formula	space group	system	method	remark	isotropic ⁹¹Zr hyperfine coupling a [MHz]
monoclinic ZrO2	P21/c	Cl on O's site next to Nb on Zr's site, charge -1, spin 1/2, on the O site with 3 Zr at a mean 2.09 Å, about C1 symmetry, nucleus: Zr with 6 O at 2.03 to 2.26 Å and 1 Cl at 2.61 Å, 3.62 Å from the atom with the most spin	DD-PBE0 on HSE06 geometries	hardly checked against measurements for such a metal; the isotropic part is numerically unsure by about 3 MHz; the isotropic part lacks core polarization	-11.6